DFT results

SiO2 on the polar faces of 4H-SiC (model 4), C atom (bonded to 3 Si at 1.79 to 1.80 Å; 2.0 Å from the defect's centre; 5.9 Å into the 4H-SiC from the interface at the C face (000-1) of 4H-SiC) at a Si vacancy (charge -2; spin moment 2 μB; 3.9 Å into the 4H-SiC from the interface at the C face (000-1) of 4H-SiC) in a stack; PBEsol ΔSCF on HSE06 geometries (remark: atoms' shifts narrowly missed their lab check; one small model of the interface); initial-state term of ΔE$_{B}$(C 1s) relative to the same atom in the defect-free model: -1.86 eV; C 1s chemical shift due to final-state effects, relative to the same atom in the defect-free system: -0.52 eV
0.25 ML O(hcp)/Ru(0001)-(2×2), C atom (bonded to 3 H and C) of intact adsorbed acetic acid, surface coverage 0.99 nm⁻²; r2SCAN ΔSCF on r2SCAN+rVV10 geometries (remark: not checked against measurements); initial-state part of the C 1s XPS chemical shift relative to carbon with 3 H and one C as bonded neighbors in AcOH vapor (work function of the surface before adsorption added): 0.98 eV
bare TiN (100) substrate, C atom (bonded to 2 H, C and S) of intact adsorbed BuSH, surface coverage 0.86 nm⁻²; r2SCAN ΔSCF on r2SCAN+rVV10 geometries (remark: not checked against measurements); initial-state part of the C 1s shift (relative to C bonded to 2 H, C and S in gaseous BuSH, after adding the adsorbate-free surface's work function): 0.51 eV
bare Mo(110), C atom (bonded to 2 H and 2 C; one of 2 alike) of intact adsorbed tricarbonyl(1,3-cyclohexadiene)ruthenium, coverage 0.89 per nm²; r2SCAN ΔSCF on r2SCAN+rVV10 geometries (remark: not checked against measurements); initial-state part of the C 1s shift (relative to C bonded to 2 H and 2 C in gaseous Ru(chd)(CO)3, after adding the adsorbate-free surface's work function): 0.37 eV
(111) surface of iridium with 25% of its fcc hollows occupied by oxygen in a 2×2 superstructure, C atom (bonded to 3 H and Si; one of 3 alike) of intact adsorbed SiMe3Cl, surface coverage 0.98 nm⁻²; r2SCAN ΔSCF on r2SCAN+rVV10 geometries (remark: not checked against measurements; at best metastable, as a reacted form is lower); initial-state part of the C 1s shift (relative to C bonded to 3 H and Si in gaseous SiMe3Cl, after adding the adsorbate-free surface's work function): 1.11 eV
amorphous HfO$_{2}$ with 6.7 OH groups/nm², C atom (bonded to 2 O and C) of intact adsorbed tBuCOOH, surface coverage 0.84 nm⁻²; r2SCAN ΔSCF on r2SCAN+rVV10 geometries (remark: not checked against measurements; one small patch, and a learned potential made the glass; at best metastable, as a reacted form is lower); initial-state part of the C 1s shift (relative to C bonded to 2 O and C in gaseous tBuCOOH): 0.65 eV
Si(100)(2×1) with 0.5 ML OH and 0.5 ML H paired on each dimer, with OH confined to one side of the row, C atom (in C2HF3O2; bonded to 3 F and C) of reacted CF3COOH (inserted into a surface Si-Si bond), surface coverage 0.85 nm⁻²; r2SCAN ΔSCF on r2SCAN+rVV10 geometries (remark: not checked against measurements; other products may be lower); C 1s chemical shift in the initial-state approximation, referenced to carbon bonded to 3 F and one C in the free CF$_{3}$COOH molecule: -0.68 eV
bare NiAl (110) substrate, C atom (bonded to 3 H and C; 3.7 Å above the adsorbate-free surface's top heavy atom) of intact adsorbed iPrOH, surface coverage 1.08 nm⁻²; r2SCAN ΔSCF on r2SCAN+rVV10 geometries (remark: not checked against measurements); initial-state part of the C 1s shift (relative to C bonded to 3 H and C in gaseous iPrOH, after adding the adsorbate-free surface's work function): 1.23 eV
corundum (alumina), H$_{\mathrm{i}}$–C$_{\mathrm{O}}$ pair, charge +1, atom: C with 1 H at 1.08 Å, 1 O at 1.71 Å and 4 Al at 1.99 to 2.22 Å, part of the defect; r2SCAN ΔSCF (remark: such values missed their lab check); C 1s BE shift due to initial-state effects, relative to the C-on-Al defect at q = +1: -6.79 eV
dried a-SiO$_{2}$ slab with a free OH coverage of 1.4 nm⁻² and strained Si exposed at the surface, C atom (in C2F3O2; bonded to 2 O and C) of reacted CF3COOH (split into C2F3O2 (on Si) and H (on O)), surface coverage 0.69 nm⁻²; r2SCAN ΔSCF on r2SCAN+rVV10 geometries (remark: not checked against measurements; one small patch, and a learned potential made the glass; the surface is metastable, as it has a lower form; other products may be lower); C 1s chemical shift in the initial-state approximation, referenced to carbon bonded to 2 O and one C in the free CF$_{3}$COOH molecule: 0.39 eV
clean Rh(111) surface, C atom (in C4H12N2Si; bonded to 3 H and N; one of 4 alike) of reacted SiH2(NMe2)2 (split into C4H12N2Si (on Rh) and 2 × H (on Rh)), surface coverage 1.01 nm⁻²; r2SCAN ΔSCF on r2SCAN+rVV10 geometries (remark: not checked against measurements; other products may be lower); initial-state part of the C 1s shift (relative to C bonded to 3 H and N in gaseous SiH2(NMe2)2, after adding the adsorbate-free surface's work function): 1.57 eV
uncovered, distorted (100) face of TaN in its cubic phase, C atom (bonded to 2 H, O and C) of intact adsorbed EtOH, surface coverage 0.65 nm⁻²; r2SCAN ΔSCF on r2SCAN+rVV10 geometries (remark: not checked against measurements; the thin slab distorts; the surface is metastable, as it has a lower form; the slab is probably too thin, so it may be 0.4 eV off); initial-state part of the C 1s shift (relative to C bonded to 2 H, O and C in gaseous EtOH, after adding the adsorbate-free surface's work function): 1.21 eV